compound & system & functional & remark & q(EF = E_VBM), Si [e] & equilibrium defect charge for the Fermi level at EC of Si [e] \\
\hline
nitrogen-incorporated SiO₂ on Si(001) & Si dangling bond (backed by three Si, a centre of the Pb family) near the interface, located in Si, interface 1 at a distance of 1.0 Å & HISS & one site in one model; shallow levels aren't counted & 0.00 & -1 \\
HfO₂ on SiO₂ on Si(110) & Si dangling bond (backed by three Si, a centre of the Pb family) near the interface, 0.9 Å from the bottom SiO₂/Si(110) interface (interface 4), on the Si side & HSE06 hybrid DFT & one site in one model; shallow levels aren't counted & 1 & -1 \\